First-principles data

Ta3HfMn2Sb2 (Pm, No. 6) by vdW-DF → near-Fermi-level density of states (DOS, window half-width ≈ 0.4 eV) 0.694 states/eV per atom, spin polarization around the Fermi energy 3.50 %, largest local spin magnetic moment μ_spin 1.979 Bohr magnetons
Li2N2S5O (C2, No. 5) by DFT-LDA → near-Fermi-level density of states (DOS, window half-width ≈ 0.4 eV) 0.227 states/eV per atom
Hf3NiSi4 (Pm, No. 6) by r2SCAN meta-GGA → near-Fermi-level density of states (DOS, window half-width ≈ 0.4 eV) 0.450 states/eV per atom
manganese distannide (I4/mcm, No. 140), manganese-site molybdenum (Mo_Mn), 12.5% Mo doping by DFT-LDA → near-Fermi-level density of states (DOS, window half-width ≈ 0.4 eV) 0.659 states/eV per atom, spin polarization around the Fermi energy -16.68 %, M_tot per cell 17.63 Bohr magnetons, largest local spin magnetic moment μ_spin 3.134 Bohr magnetons
La2Pd3IrGe4 (P4mm, No. 99) by SCAN → near-Fermi-level density of states (DOS, window half-width ≈ 0.4 eV) 0.538 states/eV per atom
InGa2SbAs2 (P3m1, No. 156), neutral interstitial hydrogen (H_i), simulation box of 24 atoms by DFT-LDA → near-Fermi-level density of states (DOS, window half-width ≈ 0.4 eV) 0.118 states/eV per atom
CaCu5-type YCo5 by r2SCAN meta-GGA → near-Fermi-level density of states (DOS, window half-width ≈ 0.4 eV) 1.046 states/eV per atom, spin polarization around the Fermi energy -73.81 %, largest local spin magnetic moment μ_spin 1.751 Bohr magnetons [experiment: ordered moment 1.77 μB (CaCu5 type, for Co, 2c site, neutron diffraction)]
TaMoSe4 (P-6m2, No. 187), neutral molybdenum monovacancy (V_Mo), simulation box of 24 atoms by DFT-LDA → near-Fermi-level density of states (DOS, window half-width ≈ 0.4 eV) 0.715 states/eV per atom